Ag (Fm-3m), Zn migration by the vacancy mechanism, path: the lowest for long-range travel, on Ag's site, paired with a vacancy of Ag by GGA-PBEsol (remark: a rival form or path lies close; this method missed its lab check) → migration barrier at a hydrostatic volume change of -1.5% 0.606 eV, migration barrier at a hydrostatic volume change of +1.5% 0.558 eV, migration barrier at -2% biaxial strain in the (111) plane in the most favourable orientation 0.574 eV, migration barrier at +2% biaxial strain in the (111) plane in the most favourable orientation 0.517 eV, migration barrier at -1% strain under uniaxial stress along [100] in the most favourable orientation 0.562 eV, migration barrier at +1% strain under uniaxial stress along [100] in the most favourable orientation 0.534 eV
gaseous InCl2(dmae), name: dichloro(2-dimethylaminoethoxo)indium by G0W0@ωB97X-D3(BJ)//ωB97X-D3(BJ) (remark: not checked against measurements) → binding energy of occupied level 8 (counted from the highest, with levels of like energy grouped) 13.3 eV, binding energy of occupied level 9 (counted from the highest, with levels of like energy grouped) 13.7 eV, binding energy of occupied level 10 (counted from the highest, with levels of like energy grouped) 13.9 eV, binding energy of occupied level 11 (counted from the highest, with levels of like energy grouped) 14.5 eV, binding energy of occupied level 12 (counted from the highest, with levels of like energy grouped) 14.8 eV, binding energy of occupied level 13 (counted from the highest, with levels of like energy grouped) 15.2 eV
anatase TiO2, (Mg(Ti)–H(i)) defect complex, 0 charge state, S = 1/2, symmetry close to Cs by PBEsol on HSE06 geometries (remark: this charge is never the stable one) → net spin on all the H atoms 0.00 electrons, net spin on all the Mg atoms 0.00 electrons, net spin on all the O atoms 1.06 electrons, net spin on all the Ti atoms -0.06 electrons
second transition state in the aqueous cleavage of the Ti-O bond of Ti(OSiH3)2(OH)-OSiH3 (a cluster model of a silicate of Ti) by HF with H3O⁺, 3 further explicit waters, etchant at 1 mol/L, its parts already together, a path on which the metal first binds the new group; at this point: H transfer by ωB97M-V/SMD//B3LYP-D4 → Ti-O Wiberg bond order (bond to the leaving group) 0.46, intrinsic atomic orbital charge on the central Ti 1.52 e, intrinsic atomic orbital charge on the leaving O -0.90 e
clean Ta(110) surface, C atom (bonded to H and 2 C, and to Ta of the surface) of intact adsorbed pyridine, θ = 0.81 nm⁻² by RPBE ΔSCF on r2SCAN+rVV10 geometries (remark: its lab check passed, but had no case like this) → core-level C 1s binding energy (from the Fermi level, calibrated to one measured line) 284.52 eV
cubic Al1 Os1 (Pm-3m, No. 221), unsupported Ø 1.21 nm nanowire with [110] axial orientation, made, 36 atoms/cell, cell formula Al18Os18, 300 K, I ∥ wire axis by PBEsol + non-self-consistent spin-orbit coupling on rescaled r2SCAN geometries (remark: not checked against measurements; functionals differ widely on its moments; run without spin, though it may be magnetic) → ballistic conductance 5.44 G₀, ballistic conductance per cross-sectional area 0.369 ×10¹⁵ S/m², ratio to the bulk's ballistic conductance per area 0.295, ratio to the bulk's conductivity (at the same constant relaxation time) 0.0795
Ga1 N1, (Be(Ga)–Ca(Ga)) defect complex, charge -1, spin 1/2, about C1 symmetry, nucleus: Ga with 4 N at 1.92 to 1.96 Å, 1.96 Å from the atom with the most spin by PBEsol on HSE06 geometries (remark: the isotropic part lacks core polarization) → isotropic ⁶⁹Ga hyperfine coupling a -73.7 MHz, axial ⁶⁹Ga hyperfine coupling b (A∥ = a + 2b) -1.64 MHz
Mo(CH2CHCH2)4* dissociation into Mo(CH2CHCH2)3* and CH2CHCH2* on H-precovered Mo(110) (11.4 H/nm²), slab cell with a surface area of 1.75 nm² by harmonic transition-state theory on r2SCAN+rVV10//rev-vdW-DF2 (remark: the same calculation in rev-vdW-DF2 missed its lab check on clean surfaces' barriers; may be too fast, as any rise to the separated fragments isn't counted) → log10 of the forward rate constant in s⁻¹ (200 °C) 1.6, log10 of the forward rate constant in s⁻¹ (300 °C) 3.6, log10 of the forward rate constant in s⁻¹ (400 °C) 5.1
reaction AlH2(N(CH3)3)* → AlH2* + N(CH3)3* on Al-terminated D023-ZrAl3(110) by optB88-vdW//rev-vdW-DF2 (remark: this method puts whole depositions too far uphill) → reaction energy (each species adsorbed separately) 0.05 eV
Cu (Fm-3m), cleavage through a sheet of Al on Cu sites in the (111) plane, 6.03 Al per nm² or 1 per 3 primitive cells of the plane, neutral cell, cut between atomic planes 2.06 Å apart by RPBE on rescaled r2SCAN geometries (remark: the same calculation in r2SCAN missed its lab check) → change in the relaxed work of separation per Al atom (its segregation energy from the crystal to the new surface, negative if it embrittles) -0.10 eV, relative change in the relaxed work of separation (from the pure crystal's) -4.2 %
aqueous cleavage of the Si-O bond of SiH(SiH3)2-OH (a cluster model of silicon) by OH⁻, associative pathway, 3 additional explicit waters, etchant concentration 1 mol/L by PBE0-D3(BJ)/SMD//B3LYP-D4 (remark: this method missed its lab check; the change with temperature is unreliable) → log10 of the Eyring rate per bond in s⁻¹ (80 °C, 1 mol/L of etchant) 4.4
the reaction Ir(C2H4)2Cp(g) + 5/2 CH3OH(g) → Ir(s) + 9/2 C2H4(g) + 5/2 HCHO(g) by ωB97M(2) with measured sublimation enthalpies (remark: the same calculation in ωB97M-V missed its lab check) → reaction enthalpy at 298 K 3.32 eV
gas-phase dissociative electron attachment e⁻ + MgCpPh → MgPh + Cp⁻ by B2GP-PLYP-D3(BJ)//ωB97X-D3(BJ) (remark: not checked against measurements) → thermochemical threshold energy at 0 K 1.78 eV
amorphous phase of In-Ga-Zn-O with 1:1:4 cation stoichiometry, O atom (neighbours Ga at 1.87 Å (which has 4 O), Ga at 1.91 Å (5 O), Zn at 2.02 Å (4 O)), quenched sample no. 6, free of defects by r2SCAN ΔSCF (remark: not checked against measurements; a learned potential made the glass) → core-level O 1s binding-energy shift (relative to its element's mean in the defect-free film) 0.39 eV
amorphous In-Ga-Zn oxide (In:Ga:Zn = 2:1:1), O atom (neighbours Zn at 2.01 Å (which has 4 O), In at 2.15 Å (6 O), In at 2.16 Å (6 O), In at 2.18 Å (5 O); 2.27 Å from the defect) at an O vacancy holding one H (charge +1; as H on metal; the missing O was bonded to 3 In and 1 Zn; nearest metals In at 2.0 Å, Zn at 2.0 Å, In at 2.3 Å, In at 2.4 Å and Ga at 3.2 Å) by r2SCAN ΔSCF (remark: not checked against measurements; a learned potential made the glass; without the cell's charged background, about 0.2 eV higher per unit of positive charge) → core-level O 1s binding-energy shift (relative to its element's mean in the defect-free film) -0.28 eV
4H-SiC, (Al(Si)–F(C)) defect complex, minimum-energy configuration at every charge state by HSE06 hybrid DFT (remark: not checked against measurements) → transition level above the valence band top at a hydrostatic volume change of -1.5% (+2/0) 1.468 eV, transition level above the valence band top at a hydrostatic volume change of +1.5% (+2/0) 1.461 eV, transition level above the valence band top at -2% biaxial strain in the (001) plane (+2/0) 1.279 eV, transition level above the valence band top at +2% biaxial strain in the (001) plane (+2/0) 1.437 eV, transition level above the valence band top at -1% strain under uniaxial stress along [100] in the most favourable orientation (+2/0) 1.342 eV, transition level above the valence band top at +1% strain under uniaxial stress along [100] in the most favourable orientation (+2/0) 1.434 eV
amorphous As2Se3, reaction As-As + HCl → As-Cl + H-As of one molecule with one As-As bond, at one 2.5 Å bond picked as typical, with the attacked As bonded to 2 Se and 1 As, and the leaving As to 2 Se and 1 As at angles of 89° and 101° to the bond by r2SCAN on r2SCAN+rVV10 geometries (remark: barely checked against measurements; a learned potential made the glass; probably about 0.2 eV too low, to judge by coupled cluster on molecules; the highest of 2 saddles) → transition-state energy (relative to the free gas and the empty glass) 1.36 eV, activation barrier (from the molecule's lowest state beside the bond) 0.88 eV
amorphous In-Ga oxide (In:Ga = 1:1), In atom (bonded to 3 O and 1 H; to 5 O without the defect; 1.85 Å from the defect) at an O vacancy holding one H (charge -1; as H on metal; the missing O was bonded to 1 In and 2 Ga; nearest metals Ga at 1.7 Å, In at 2.0 Å, Ga at 3.0 Å, Ga at 3.5 Å and Ga at 3.5 Å) by r2SCAN meta-GGA (remark: not checked against measurements; a learned potential made the glass; it may ionize in a larger cell; metals trap two of the electrons, and in HSE06 such forms are almost never as stable as charge +1; includes a lasting rearrangement of the glass; without the cell's charged background, about 0.2 eV higher per unit of positive charge; with the core hole its sign may differ) → initial-state In 1s binding-energy shift (relative to its element's mean in the defect-free film) 0.89 eV, initial-state In 1s binding-energy shift (relative to the same atom without the defect) 0.70 eV
zinc-blende GaAs (F-43m), Te on As's site next to interstitial H, charge 0, C3v symmetry by RPBE at r2SCAN's lattice → bond length H-Ga (at the defect, 64-site cell, one k-point) 1.629 Å
hexagonal BN, (Si(B)–V(N)) defect complex, at the measured lattice, charge -1, spin 1/2, about C2 symmetry, nucleus: B with 3 N at 1.43 to 1.47 Å, 3.02 Å from the atom with the most spin, mean of 2 alike by DD-PBE0 on HSE06 geometries → isotropic ¹¹B hyperfine coupling a 2.70 MHz, axial ¹¹B hyperfine coupling b (A∥ = a + 2b) 0.59 MHz, quadrupole coupling eQVzz/h of ¹¹B 3.61 MHz, net spin on the atom (in its Voronoi cell) 0.006 electrons
hexagonal B2 Hf1 (P6/mmm, No. 191), vacancy-assisted Bi migration, Hf-substitutional, in a pair with V_Hf, rich limits at Δμ_i = 0 or zero vacancy formation energy, whichever is reached first, without other compounds by RPBE on r2SCAN geometries (remark: the same calculation in r2SCAN missed its lab check; may not be converged with the cell's size; an upper bound; diffusion in real samples may be far faster) → activation energy of diffusion with equilibrium vacancies (Hf-rich) 9.56 eV, activation energy of diffusion with equilibrium vacancies (B-rich) 6.63 eV
the reaction SiH2Cl2* → SiHCl2* + H* on Si-terminated IrSi(011) (axes b < a < c) precovered with 8.9 Cl per nm², 1.57 nm² cell by rev-vdW-DF2 → Si-H distance in the transition state (breaking bond) 1.73 Å, magnitude of the transition state's imaginary frequency (rigid slab) 98 cm-1, net Bader charge on the adsorbate in the transition state 0.09 e, zero-point correction to the forward barrier -0.03 eV
(101) face of α-cristobalite (SiO2) bearing 4.9 single silanols (≡Si–OH) per square nanometre, reaction O-Al(OMe)2* + H2O → O-Al(OH)(OMe)* + MeOH (co-reactant's ligand exchange; following O-H* + Al(OMe)3 → O-Al(OMe)2* + MeOH; the grafted Al is bonded to one O and one OH of the surface), A_cell = 1.63 nm² by transition-state theory on r2SCAN+rVV10 (remark: this method missed its lab check on barriers; the products lie above the transition state) → log10 of the rate constant of crossing the barrier in s⁻¹ (from the adsorbed state, 100 °C) 8.3, log10 of the rate constant of crossing the barrier in s⁻¹ (from the adsorbed state, 200 °C) 9.0, log10 of the rate constant of crossing the barrier in s⁻¹ (from the adsorbed state, 300 °C) 9.5, log10 of the rate constant of crossing the barrier in s⁻¹ (from the adsorbed state, 400 °C) 9.8
cubic In1 P1 (F-43m, No. 216), Si substituting for In at the In-core Lomer edge dislocation, Burgers vector 1/2⟨110⟩, line along ⟨110⟩, glide plane (001), core structure: 5/7 ring, one defect per 16.7 Å of line by dielectric-dependent r2SCAN hybrid on r2SCAN geometries (remark: the same calculation in r2SCAN missed its lab check in Si; includes the potential of a charged line, which depends on the cell; the crystal between the cell's cores is strongly sheared) → binding energy to the dislocation (positive if they attract, charge +1) 1.49 eV